DFT results

When the (010) surface plane of orthorhombic AuCa3Pt2 in Cmmm, orthorhombic (thickness t = 14.7 Å) is calculated with r2SCAN meta-GGA, the avg. NN distance r_NN is 2.967 Å, the vertical distance between the film's topmost and bottommost nuclei is 12.69 Å and the closest atom–atom distance is 2.884 Å.
We ran DFT (PBEsol) on a thin (110)-oriented layer of PdPt8 (~12 Å slab cut parallel to {100} of the cubic parent structure, with Ni occupying the outermost Pt sites) and found that its avg. NN distance r_NN is 2.591 Å, its thickness d from the bottommost to the topmost atom is 9.111 Å and its nearest-neighbour distance from a substitution site to the rest of the slab is 2.498 Å.